Task: estimate the ωB97M-V//ωB97X-D3(BJ) result for the gas-phase dissociative electron attachment e⁻ + TaF5(NMe3) → TaF4(NMe3)⁻ (as loosely held pieces) + F (remark: not checked against measurements).
Answer: 0 K thermochemical threshold energy 5.30 eV

Task: estimate the r2SCAN + transition-state theory with a kT/h prefactor result for a near-interface Si dangling bond backed by three O, SiO2 on Si0.75Ge0.25(110) strained to Si (4.3 Å into the amorphous SiO2 from interface 2, total charge 0, reaction: Si• + HF → Si-F + H) (remark: one path at one site in one model; not checked against measurements).
Answer: lg(k_f/s⁻¹), ZPE-corrected, at 125 °C 6.0, lg(k_f/s⁻¹), ZPE-corrected, at 400 °C 9.1, log10 of the reverse-reaction rate per second with zero-point vibrational energy correction, 125 °C -9.2 and log10 of the reverse-reaction rate per second with zero-point vibrational energy correction, 400 °C 0.0

Task: estimate the HSE result for oxygen vacancy with 2 incorporated fluorine atoms near the interface of amorphous Al2O3 on amorphous InGaZnO4 (z = 6.4 Å into amorphous InGaZnO4, with z = 0 at interface 1) (remark: one site in one model; the defect moves or rebonds away from this site; a lower structure may be missing; not checked against measurements).
Answer: ΔE of the passivation reaction with F2 molecules as reference, E_F = midgap of a-InGaZnO4 (ΔE < 0 exothermic) -3.73 eV and passivation reaction energy ΔE (reactants 2 HF, product H2, negative if exothermic), E_F at amorphous InGaZnO4 midgap 2.08 eV

Task: estimate the ωB97M(2)//PBE0-D3(BJ) result for the gas-phase reaction N(CH3)3 → N(CH3)2 + CH3.
Answer: enthalpy change for the reaction at 298 K 334.6 kJ/mol